Within PBEsol, fluorite-type PtAl$_2$ (under biaxial strain of +1% in the (001) plane) is found to have a lowest optical phonon at the zone centre (negative if imaginary) of 235.7 cm⁻¹.